## Ru [P6₃/mmc], ordered alloy with W substituting for 1 of 16 Ru atoms, charge-neutral Ru₁₅W cell with P-6m2 symmetry, under [0001] uniaxial tensile stress, remaining stresses zero
DFT (r2SCAN) results
bond length d of the most stretched Ru–Ru pair at a tensile strain of 0%: 2.638 angstrom
bond length d of the most stretched Ru–Ru pair at a tensile strain of 1%: 2.654 angstrom
bond length d of the most stretched Ru–Ru pair at a tensile strain of 2.5%: 2.678 angstrom
bond length d of the most stretched Ru–Ru pair at a tensile strain of 5%: 2.720 angstrom
bond length d of the most stretched Ru–Ru pair at a tensile strain of 7.5%: 2.760 angstrom
bond length d of the most stretched Ru–Ru pair at a tensile strain of 10%: 2.799 angstrom